Calculated properties

compound & space group & functional & Re(ε) at 633 nm & imaginary relative permittivity (2nk) at 633 nm \\
\hline
monoclinic La$_{3}$MgCo & C2/m & DFT (r2SCAN) & -5.5 & 22 \\